Computed values

| formula | system | theory | remark | removal energy (at the easiest site found, with any ligands taken from the surface) [eV] |
|---|---|---|---|---|
| Ru(0001), with a quarter layer of O in hcp hollows (2×2), after adsorbing 15.9 F per nm² | removal of one surface atom as RuF2(g), 1.01 nm² cell | rev-vdW-DF2//r2SCAN+rVV10 | not checked against measurements; a rebuilt layer, which a real surface needn't reach; an upper bound | 4.04 |
| W(110), with half a layer of O in threefold hollows (2×1), after adsorbing 3.5 F per nm² | removal of one surface atom as WOF4(g), 1.13 nm² cell | r2SCAN+rVV10 | not checked against measurements; an upper bound | 7.44 |
| monolayer-H-terminated 4H-SiC(000-1), one H per surface C atom, after adsorbing 4.1 H per nm² | removal of one surface atom as SiH4(g), cell area 0.98 nm² | r2SCAN+rVV10 | not checked against measurements; a rebuilt layer, which a real surface needn't reach; an upper bound; on the hexagonally stacked one of this polytype's two terraces | 5.90 |
| (001) surface of hydroxylated monoclinic ZrO2, 7.5 bridging OH groups per nm², following adsorption of 5.6 HCl per nm² | removal of one surface atom as H2O(g), cell area 1.07 nm² | HSE06//r2SCAN+rVV10 | not checked against measurements; a rebuilt layer, which a real surface needn't reach; an upper bound | 0.94 |